r²SCAN run on amorphous InGaZnO₄ with a low mass density of 5.53 g cm⁻³, In atom (bonded to 6 O; 3.82 Å from the defect) at an O vacancy (charge +2; the missing O was bonded to 1 In, 1 Ga and 1 Zn; nearest metals Zn at 2.4 Å, In at 2.5 Å, Ga at 2.7 Å, Zn at 3.0 Å and In at 3.2 Å) (remark: not checked against measurements; a learned potential made the glass; without the cell's charged background, about 0.2 eV higher per unit of positive charge; with the core hole its sign may differ) finished: initial-state ΔBE(In 1s) vs. the In mean in the defect-free film = -0.17 eV, initial-state In 1s core-level shift (CLS) from the same atom's binding energy in the pristine structure = 0.06 eV